DFT results

1. SiHCl3 adsorbed on dried amorphous SiO2, with strained, exposed Si and 1.4 free OH per nm², coverage 0.69 per nm², intact: r2SCAN+rVV10 (remark: one small patch, and a learned potential made the glass; the surface is metastable, as it has a lower form; at best metastable, as a reacted form is lower in r2SCAN+rVV10) shortest nonbonded distance from Cl of the adsorbed species to H of the substrate surface 2.66 Å, largest Si-Cl bond length change, adsorbed minus free molecule 0.018 Å, largest Si-H bond length change, adsorbed minus free molecule -0.005 Å
2. ClF3/H:4H-SiC(0001), with each top-layer Si bonded to a single H, not dissociated, surface concentration 1.02E14 cm-2: r2SCAN+rVV10 (remark: at best metastable, as a reacted form is lower in r2SCAN+rVV10) shortest nonbonded distance from Cl of the adsorbed species to H of the substrate surface 2.26 Å, largest Cl-F bond length change, adsorbed minus free molecule 0.016 Å
3. Si(nPr)Cl3 adsorbed on amorphous Si2N2O with 1.7 NH2, 3.4 OH and 3.4 NH per nm², not dissociated, surface concentration 0.85E14 cm-2: r2SCAN+rVV10 (remark: one small patch, and a learned potential made the glass; the surface is metastable, as it has a lower form) shortest nonbonded distance from Cl of the adsorbed species to H of the substrate surface 2.64 Å, largest Si-Cl bond length change, adsorbed minus free molecule 0.011 Å
4. HCl adsorbed on an amorphous Si3N4 surface carrying 4.3 NH2 and 4.3 NH groups per nm², not dissociated, surface concentration 0.86E14 cm-2: r2SCAN+rVV10 (remark: one small patch, and a learned potential made the glass; the surface is metastable, as it has a lower form; at best metastable, as a reacted form is lower in r2SCAN+rVV10) shortest nonbonded distance from Cl of the adsorbed species to H of the substrate surface 2.73 Å, largest Cl-H bond length change, adsorbed minus free molecule 0.006 Å
5. Cl2 on 1 ML H-capped Si(110) (one H atop each top Si), not dissociated, surface concentration 0.80E14 cm-2: r2SCAN+rVV10 (remark: at best metastable, as a reacted form is lower in r2SCAN+rVV10) shortest nonbonded distance from Cl of the adsorbed species to H of the substrate surface 2.24 Å, maximum adsorption-induced Cl–Cl bond length change 0.034 Å
6. GeCl4 adsorbed on TiN(111), with a full layer of NH in the places of the next N, coverage 1.08 per nm², intact: r2SCAN+rVV10 (remark: an idealized termination; at best metastable, as a reacted form is lower in r2SCAN+rVV10) shortest nonbonded distance from Cl of the adsorbed species to H of the substrate surface 2.62 Å, largest Ge-Cl bond length change, adsorbed minus free molecule 0.108 Å
7. SiH2Cl2 on GaN(0001) with 75% of top Ga sites capped by NH2 and 25% by NH3, not dissociated, surface concentration 0.95E14 cm-2: r2SCAN+rVV10 (remark: the slab has an unscreened polarization field) shortest nonbonded distance from Cl of the adsorbed species to H of the substrate surface 2.85 Å, largest Si-Cl bond length change, adsorbed minus free molecule 0.008 Å, largest Si-H bond length change, adsorbed minus free molecule -0.002 Å
8. SiCl4 adsorbed on diamond(111), with one H on each top C atom, coverage 1.14 per nm², intact: r2SCAN+rVV10 shortest nonbonded distance from Cl of the adsorbed species to H of the substrate surface 2.91 Å, largest Si-Cl bond length change, adsorbed minus free molecule 0.001 Å